{"formula": "(010)-oriented wurtzstannite Cu2GeHgS4 surface", "xc": "r2SCAN meta-GGA", "ionisation energy [eV]": 5.24}
{"formula": "(113)-oriented FeMg4O5 surface", "sg": "C2/m", "xc": "r2SCAN+U+rVV10", "ionisation energy [eV]": 3.70}